Compound & Symmetry & Case & Theory & Result \\
\hline
BaP2Zr & R-3m & (11-20) slab, d_slab = 3.9 Å & DFT (r2SCAN) & average nearest-neighbor distance 2.684 Å; film thickness measured between the outermost atomic centers 2.539 Å; shortest interatomic distance d_min 2.517 Å \\
AlBr2Cl4Ti & P-1 & - & hybrid DFT (HSE06) & magnetic moment 0.12 Bohr magnetons per atom \\
Pb3S3Se2Sn2 & I4mm & - & GAM & theoretical direct band gap 0.365 eV \\
InAlSe2 & Cc & (010) surface, 13.0 Å film & HISS & theoretical bandgap 1.87 eV \\
Zr4InN3 & P63/mmc & neutral N vacancy (site 1 of 2), 48-atom cell & DFT (r2SCAN) & average outward displacement of the defect's nearest neighbors 0.049 Å; largest displacement of a host atom 0.063 Å \\
MgZnO2 & P-4m2 & (100) surface, 11.3 Å film & PBEsol+D3(BJ) & electron affinity (EA) 3.74 eV \\
AsBaFHg & P4/nmm & (100) slab, d_slab = 6.7 Å & TM & ionization potential (IP) 3.43 eV \\
Cd2MgSe4Zn & P-42m & neutral antisite Zn on the Cd sublattice, cell size N_atoms = 32 & DFT (r2SCAN) & theoretical widest band gap in the vicinity of the Fermi level 1.675 eV; theoretical HOMO-LUMO energy gap ΔE_HL 1.675 eV \\